{"compound": "amorphous HfO2 with 6.7 OH per nm²", "system": "surface Hf atom (bonded to 6 O, and to Se of the adsorbate; 3.3 Å below the adsorbate-free surface's top heavy atom) beside intact adsorbed H2Se, coverage 0.84 per nm²", "method": "r2SCAN ΔSCF on r2SCAN+rVV10 geometries", "remark": "its lab check passed, but had no case like this; one small patch, and a learned potential made the glass; its calibration, in a metal, may not carry over; less sure for a transition metal in a compound", "core-level Hf 4f7/2 binding energy (from the vacuum level of the adsorbate-free surface, calibrated to one measured line) [eV]": 20.76}